DFT results

Calculations on a surface Ir atom (bonded to 9 Ir, and to F of the adsorbate; 1.2 Å below the adsorbate-free surface's top heavy atom; one of 2 alike) beside reacted XeF2 (split into Xe (on Ir) and 2 × F (on Ir)) on (2×2)-O_fcc/Ir(111) at θ_O = 0.25 (surface concentration Γ = 0.98 nm⁻²) with r2SCAN ΔSCF on r2SCAN+rVV10 geometries (remark: its lab check passed, but had no case like this; other products may be lower) yield a core-level Ir 4f7/2 binding energy (from the Fermi level, calibrated to one measured line) of 60.81 eV, a core-level Ir 4f7/2 binding-energy shift (relative to the substrate's own line) of 0.01 eV, an initial-state part of the Ir 4f7/2 shift (relative to the substrate's own line) of -0.02 eV and a final-state (screening) part of the Ir 4f7/2 shift (relative to the substrate's own line) of 0.03 eV.